* Al3PAs2 (Cm): PET-OMAD-S (machine-learned potential) G_VRH 37.60 GPa, isotropic Young's modulus in the Voigt–Reuss–Hill (VRH) scheme 96.10 GPa, highest Γ-point phonon frequency of the simulation cell 408.9 1/cm, energy relative to the ordered Imm2 structure 1.859 meV atom⁻¹, VRH Poisson's ratio 0.278, Vickers hardness H_V from an empirical formula 5.678 GPa
* bcc Fe (Im-3m), b.c.c. input cell: EAM (force field) G_VRH 80.08 GPa, isotropic Young's modulus in the Voigt–Reuss–Hill (VRH) scheme 209.0 GPa, c11 241.2 GPa, c12 147.2 GPa, c44 114.4 GPa [experiment: shear modulus 81.6 GPa (bcc), Young's modulus 211.4 GPa (293 K, soft iron), C11 230 GPa (α, single crystal, 298 K), C12 141 GPa (α, single crystal), C44 112 GPa (α, single crystal, 293 K, ultrasonic)]
* IrNiSi (P63/mmc): PET-OMat-S (machine-learned potential) G_VRH 85.28 GPa, isotropic Young's modulus in the Voigt–Reuss–Hill (VRH) scheme 229.5 GPa, c11 364.2 GPa, c12 244.8 GPa, c13 157.1 GPa, c33 388.2 GPa
* In2AlPSb2 (I-4m2), on the lattice of In2AlAsSb2: PET-MAD-S 1.6 (machine-learned potential) G_VRH 24.40 GPa, isotropic Young's modulus in the Voigt–Reuss–Hill (VRH) scheme 61.85 GPa, c11 80.79 GPa, c12 17.98 GPa, c13 33.76 GPa, c33 66.23 GPa